Simulation summary

| crystal | symmetry | method | remark | result | experiment |
|---|---|---|---|---|---|
| LiCu4AlO8 | No. 216 | r²SCAN+U | - | largest atomic magnetic moment 0.99 Bohr magnetons; magnetization 0.00 T; E(lowest non-FM order) − E(FM) -6 meV per magnetic atom | - |
| CrNiAg2 | I4/mmm | r2SCAN meta-GGA | - | largest atomic magnetic moment 2.89 Bohr magnetons; magnetization 0.00 T; absolute value of the spin polarization at E_F 0.00 %; E(lowest non-FM order) − E(FM) -354 meV per magnetic atom | - |
| Ga2RuO5 | No. 12 | r2SCAN meta-GGA | - | largest atomic magnetic moment 1.11 Bohr magnetons; magnetization 0.00 T; E(lowest non-FM order) − E(FM) -15 meV per magnetic atom | - |
| In2MoO3 | No. 2 | r2SCAN meta-GGA | the magnetic order is undecided | largest atomic magnetic moment 0.17 Bohr magnetons; magnetization 0.00 T; absolute value of the spin polarization at E_F 8 %; E(lowest non-FM order) − E(FM) -2 meV per magnetic atom | - |
| Mn4Cu | I4/mmm | r2SCAN meta-GGA | - | largest atomic magnetic moment 3.76 Bohr magnetons; magnetization 0.00 T; absolute value of the spin polarization at E_F 0.00 %; E(lowest non-FM order) − E(FM) -264 meV per magnetic atom | Mn0.8Cu0.2 (alloy, γ (tetragonal, fct), I4/mmm): ordered moment 1.06 μB (for Mn, 4.2 K, neutron diffraction) |
| Ag2InSbO6 | P-1 | r²SCAN+rVV10 | the magnetic order is undecided | largest atomic magnetic moment 0.19 Bohr magnetons; magnetization 0.01 T; absolute value of the spin polarization at E_F 1 %; E(lowest non-FM order) − E(FM) -2 meV per magnetic atom | - |
| FePb2Sb | No. 139 | r²SCAN+rVV10 | the magnetic order is undecided | largest atomic magnetic moment 2.49 Bohr magnetons; magnetization 0.00 T; absolute value of the spin polarization at E_F 0.00 %; E(lowest non-FM order) − E(FM) -2 meV per magnetic atom | - |
| Na2FeAlMo2O10 | No. 187 | r²SCAN+U | - | largest atomic magnetic moment 3.84 Bohr magnetons; magnetization 0.00 T; E(lowest non-FM order) − E(FM) -223 meV per magnetic atom | - |
| ThFe2B2 | No. 139 | r2SCAN meta-GGA | - | largest atomic magnetic moment 1.58 Bohr magnetons; magnetization 0.00 T; absolute value of the spin polarization at E_F 0.00 %; E(lowest non-FM order) − E(FM) -16 meV per magnetic atom | - |
| Ga2IrO6 | No. 150 | r2SCAN meta-GGA | - | largest atomic magnetic moment 1.04 Bohr magnetons; magnetization 0.00 T; E(lowest non-FM order) − E(FM) -88 meV per magnetic atom | - |
| BiCu4O4 | No. 1 | r²SCAN+rVV10 | - | largest atomic magnetic moment 0.60 Bohr magnetons; magnetization 0.00 T; E(lowest non-FM order) − E(FM) -51 meV per magnetic atom | - |
| Mo2Fe3Si | No. 212 | r2SCAN meta-GGA | - | largest atomic magnetic moment 2.56 Bohr magnetons; magnetization 1.16 T; absolute value of the spin polarization at E_F 4 %; E(lowest non-FM order) − E(FM) 64 meV per magnetic atom | - |